crystal  system  functional  result
the third intermediate in the aqueous cleavage of the Ge-Ge bond of GeHF2-GeH3 (a cluster model of germanium) by HF2⁻  3 further explicit waters, etchant at 1 mol/L, associative path; at this point: with the bond broken and a new group on the center  ωB97M-V/SMD//B3LYP-D4  intrinsic atomic orbital (IAO) charge on the Ge center 1.64 e; IAO charge on the leaving Ge -0.33 e
intermediate in the aqueous cleavage of the Ge-Si bond of GeH2(SiH3)-SiH3 (a cluster model of SiGe) by F⁻ with NH4⁺  3 further explicit waters, etchant at 1 mol/L, its parts already together, direct path with no adduct; at this point: with the bond broken and a new group on the center  ωB97M-V/SMD//B3LYP-D4  intrinsic atomic orbital (IAO) charge on the Ge center 0.66 e; IAO charge on the leaving Si -0.27 e
the second intermediate in the aqueous cleavage of the Ge-Si bond of Ge(SiH3)(OH)2-SiH3 (a cluster model of SiGe) by water  3 further explicit waters, in pure water, associative path; at this point: with the bond broken and a new group on the center  ωB97M-V/SMD//B3LYP-D4  intrinsic atomic orbital (IAO) charge on the Ge center 1.31 e; IAO charge on the leaving Si -0.27 e
the intermediate in the aqueous cleavage of the Ge-Si bond of GeH2(SiH3)-SiH3 (a cluster model of SiGe) by OH⁻ with N(CH3)4⁺  3 further explicit waters, etchant at 1 mol/L, its parts already together, direct path with no adduct; at this point: with the bond broken and a new group on the center  ωB97M-V/SMD//B3LYP-D4  intrinsic atomic orbital (IAO) charge on the Ge center 0.63 e; IAO charge on the leaving Si -0.28 e; WBI of the newly formed Ge–O bond 0.73
third intermediate in the aqueous cleavage of the Ge-Sn bond of GeF3-SnH3 (a cluster model of GeSn) by OH⁻  3 further explicit waters, etchant at 1 mol/L, associative path; at this point: with the bond broken and a new group on the center  ωB97M-V/SMD//B3LYP-D4  intrinsic atomic orbital (IAO) charge on the Ge center 1.86 e; IAO charge on the leaving Sn -0.13 e
second transition state for cleavage of the Ge–Si bond in the SiGe cluster model GeH(OH)2-SiH3 by HF2⁻ in water  3 further explicit waters, etchant at 1 mol/L, direct path with no adduct; at this point: 3 H transfers  ωB97M-V/SMD//B3LYP-D4  intrinsic atomic orbital (IAO) charge on the Ge center 1.52 e; IAO charge on the leaving Si -0.06 e
the third transition state in the aqueous cleavage of the Ge-H bond of Ge(GeH3)2(OH)-H (a cluster model of germanium) by OH⁻  3 further explicit waters, etchant at 1 mol/L, associative path; at this point: H transfer  ωB97M-V/SMD//B3LYP-D4  intrinsic atomic orbital (IAO) charge on the Ge center 0.89 e; IAO charge on the leaving H -0.49 e
the second transition state in the aqueous cleavage of the Ge-Ge bond of Ge(GeH3)3-GeH3 (a cluster model of germanium) by water  3 further explicit waters, in pure water, direct path with no adduct; at this point: H transfer  ωB97M-V/SMD//B3LYP-D4  intrinsic atomic orbital (IAO) charge on the Ge center 0.40 e; IAO charge on the leaving Ge -0.36 e
intermediate of the aqueous GeH2(OH)-SnH3 + OH⁻ reaction (Ge–Sn cleavage, GeSn cluster model)  3 further explicit waters, etchant at 1 mol/L, direct path with no adduct; at this point: with the bond broken and a new group on the center  ωB97M-V/SMD//B3LYP-D4  intrinsic atomic orbital (IAO) charge on the Ge center 1.17 e; IAO charge on the leaving Sn -0.18 e
second intermediate in the aqueous cleavage of the Ge-Si bond of GeH(GeH3)2-SiH3 (a cluster model of SiGe) by F⁻  3 further explicit waters, etchant at 1 mol/L, direct path with no adduct; at this point: with the bond broken and a new group on the center  ωB97M-V/SMD//B3LYP-D4  intrinsic atomic orbital (IAO) charge on the Ge center 0.57 e; IAO charge on the leaving Si -0.28 e
second intermediate in the aqueous oxidation of the Ge-Si bond of Ge(SiH3)(OH)2-SiH3 (a cluster model of SiGe) by H2O2  3 further explicit waters, etchant at 1 mol/L, multistep oxidation; at this point: with the bond broken and nothing in its place  ωB97M-V/SMD//B3LYP-D4  intrinsic atomic orbital (IAO) charge on the Ge center 0.39 e; IAO charge on the leaving Si 1.02 e
intermediate in the aqueous cleavage of the Ge-F bond of [GeF5-F]²⁻ by acid hydrolysis with H3O⁺  3 further explicit waters, etchant at 1 mol/L, dissociative path; at this point: with the bond broken and nothing in its place  ωB97M-V/SMD//B3LYP-D4  intrinsic atomic orbital (IAO) charge on the Ge center 1.98 e; IAO charge on the leaving F -0.59 e
second transition state in the aqueous cleavage of the Ge-Ge bond of Ge(GeH3)(SiH3)(OH)-GeH3 (a cluster model of SiGe) by F⁻  3 further explicit waters, etchant at 1 mol/L, direct path with no adduct; at this point: H transfer  ωB97M-V/SMD//B3LYP-D4  intrinsic atomic orbital (IAO) charge on the Ge center 0.91 e; IAO charge on the leaving Ge -0.08 e
the third intermediate in the aqueous oxidation of the Ge-Si bond of Ge(SiH3)(OH)2-SiH3 (a cluster model of SiGe) by H2O2 with F⁻  3 further explicit waters, etchant at 1 mol/L, its parts already together, multistep oxidation; at this point: with the bond broken and nothing in its place  ωB97M-V/SMD//B3LYP-D4  intrinsic atomic orbital (IAO) charge on the Ge center 0.39 e; IAO charge on the leaving Si 1.02 e
intermediate in the aqueous cleavage of the Ge-Ge bond of GeH(GeH3)(SiH3)-GeH3 (a cluster model of SiGe) by water  3 further explicit waters, in pure water, direct path with no adduct; at this point: with the bond broken and a new group on the center  ωB97M-V/SMD//B3LYP-D4  intrinsic atomic orbital (IAO) charge on the Ge center 0.46 e; IAO charge on the leaving Ge -0.37 e